Calculated properties

When the Ru-Ir-Ni compound RuIrNi in No. 156 is calculated with PET-OMat-S (machine-learned potential), the lowest optical phonon at the zone centre (negative if imaginary) is 107.1 cm⁻¹.
We ran SevenNet-l3i5 (machine-learned potential) on lead scandium tantalum sulfide (Pb$_2$ScTaS$_6$) in No. 12 and found that its lowest optical phonon at the zone centre (negative if imaginary) is -29.81 cm⁻¹.